Simulation summary

1. La2Cu4AlSn3 intermetallic (space group P-4m2): r²SCAN ratio of absorption cross-section to particle volume for a small sphere suspended in water at wavelengths of 400 to 700 nm 16 μm²/μm³, ratio of absorption cross-section to particle volume for a small sphere suspended in water at wavelengths of 700 to 1350 nm 7.4 μm²/μm³
2. Y2Pd4Ga5 intermetallic (space group Fmmm): r²SCAN ratio of absorption cross-section to particle volume for a small sphere suspended in water at wavelengths of 400 to 700 nm 20 μm²/μm³, ratio of absorption cross-section to particle volume for a small sphere suspended in water at wavelengths of 700 to 1350 nm 5.1 μm²/μm³
3. copper palladium selenide CuPdSe (space group C2/m): r²SCAN ratio of absorption cross-section to particle volume for a small sphere suspended in water at wavelengths of 400 to 700 nm 21 μm²/μm³, ratio of absorption cross-section to particle volume for a small sphere suspended in water at wavelengths of 700 to 1350 nm 8.2 μm²/μm³
4. gold scandium sulfide AuSc6S4 (space group Cmcm): r²SCAN ratio of absorption cross-section to particle volume for a small sphere suspended in water at wavelengths of 400 to 700 nm 32 μm²/μm³, ratio of absorption cross-section to particle volume for a small sphere suspended in water at wavelengths of 700 to 1350 nm 7.2 μm²/μm³
5. mercury indium chloride Hg2InCl (space group Cmcm): r²SCAN+rVV10 ratio of absorption cross-section to particle volume for a small sphere suspended in water at wavelengths of 400 to 700 nm 10 μm²/μm³, ratio of absorption cross-section to particle volume for a small sphere suspended in water at wavelengths of 700 to 1350 nm 4.7 μm²/μm³
6. Re6IrPd (space group P-6m2): r²SCAN ratio of absorption cross-section to particle volume for a small sphere suspended in water at wavelengths of 400 to 700 nm 6.6 μm²/μm³, ratio of absorption cross-section to particle volume for a small sphere suspended in water at wavelengths of 700 to 1350 nm 3.8 μm²/μm³
7. Zn12Sn (space group I4/mmm): r²SCAN ratio of absorption cross-section to particle volume for a small sphere suspended in water at wavelengths of 400 to 700 nm 4.2 μm²/μm³, ratio of absorption cross-section to particle volume for a small sphere suspended in water at wavelengths of 700 to 1350 nm 1.1 μm²/μm³
8. BaCaAuZn intermetallic (space group Amm2): r²SCAN ratio of absorption cross-section to particle volume for a small sphere suspended in water at wavelengths of 400 to 700 nm 37 μm²/μm³, ratio of absorption cross-section to particle volume for a small sphere suspended in water at wavelengths of 700 to 1350 nm 7.1 μm²/μm³
9. AcAg2 intermetallic (space group P6/mmm): r²SCAN ratio of absorption cross-section to particle volume for a small sphere suspended in water at wavelengths of 400 to 700 nm 42 μm²/μm³, ratio of absorption cross-section to particle volume for a small sphere suspended in water at wavelengths of 700 to 1350 nm 3.1 μm²/μm³
10. Ti3GeC (space group Pnma): r²SCAN ratio of absorption cross-section to particle volume for a small sphere suspended in water at wavelengths of 400 to 700 nm 13 μm²/μm³, ratio of absorption cross-section to particle volume for a small sphere suspended in water at wavelengths of 700 to 1350 nm 6.5 μm²/μm³
11. YZrPd4Al2 intermetallic (space group P-6m2): r²SCAN ratio of absorption cross-section to particle volume for a small sphere suspended in water at wavelengths of 400 to 700 nm 18 μm²/μm³, ratio of absorption cross-section to particle volume for a small sphere suspended in water at wavelengths of 700 to 1350 nm 7.2 μm²/μm³
12. YRh4Zn8 intermetallic (space group I4/mmm): r²SCAN ratio of absorption cross-section to particle volume for a small sphere suspended in water at wavelengths of 400 to 700 nm 21 μm²/μm³, ratio of absorption cross-section to particle volume for a small sphere suspended in water at wavelengths of 700 to 1350 nm 5.5 μm²/μm³
13. ordered Sc3GeSe1.5S0.5 (space group C2/m): r²SCAN ratio of absorption cross-section to particle volume for a small sphere suspended in water at wavelengths of 400 to 700 nm 18 μm²/μm³, ratio of absorption cross-section to particle volume for a small sphere suspended in water at wavelengths of 700 to 1350 nm 8.6 μm²/μm³
14. ordered Na0.5Li0.5SnS2 (space group Fmm2): r²SCAN ratio of absorption cross-section to particle volume for a small sphere suspended in water at wavelengths of 400 to 700 nm 17 μm²/μm³, ratio of absorption cross-section to particle volume for a small sphere suspended in water at wavelengths of 700 to 1350 nm 3.1 μm²/μm³
15. SrCuZn intermetallic (space group P-6m2): r²SCAN ratio of absorption cross-section to particle volume for a small sphere suspended in water at wavelengths of 400 to 700 nm 30 μm²/μm³, ratio of absorption cross-section to particle volume for a small sphere suspended in water at wavelengths of 700 to 1350 nm 8.4 μm²/μm³
16. scandium niobium carbide ScNb4C4 (space group I4/m): r²SCAN ratio of absorption cross-section to particle volume for a small sphere suspended in water at wavelengths of 400 to 700 nm 16 μm²/μm³, ratio of absorption cross-section to particle volume for a small sphere suspended in water at wavelengths of 700 to 1350 nm 5.6 μm²/μm³